Computed values

hydroxylated β-Ga2O3(010), with 5.8 terminal OH and 5.8 bridging OH per nm², Ga atom (in C2H6GaO3; bonded to O and C, and to 2 O of the surface) of the adsorbed product of the step O-GaMe2* + O3 → O-GaMe(OOOMe)* (earlier: GaMe3 binds at O-H and loses Me as CH4), coverage 0.73 per nm²
functional: r²SCAN ΔSCF on r²SCAN+rVV10 geometries
remark: its lab check passed, but had no case like this; its calibration, in a metal, may not carry over; the product may have lower forms
Ga 2p3/2 core-level binding energy (CLBE, from the surface's pre-adsorption vacuum level, aligned to one measured peak): 1122.96 eV